Calculated properties

At the LDA level, rutile TiO2 with 1 Mg for Ti and 1 O vacancy in 8 formula units (lowest arrangement found, (101) film clamped to the lattice of SnO2, space group P1, the ideal rutile cell's axes, single domain at 0 K and fixed strain) (remark: the same calculation in r2SCAN+rVV10 missed its lab check; for one orientation of the dopants; the cell is polar, so this may be a frozen ferroelectric's response; undoped rutile TiO2 comes out much too soft) shows a min. principal dielectric constant (static) of 61.3, a middle eigenvalue of the static dielectric tensor of 68.7 and a static dielectric constant ε_s (largest principal component) of 152.
At the LDA level, rutile TiO2 with 2 Al for Ti and 1 O vacancy in 8 formula units (lowest arrangement found, (110) film at -2% biaxial strain, space group Cm, the ideal rutile cell's axes a ≤ b, single domain at 0 K and fixed strain) (remark: the same calculation in r2SCAN+rVV10 missed its lab check; undoped rutile TiO2 comes out much too soft) shows a min. principal dielectric constant (static) of 20.3, a middle eigenvalue of the static dielectric tensor of 24.6 and a static dielectric constant ε_s (largest principal component) of 36.4.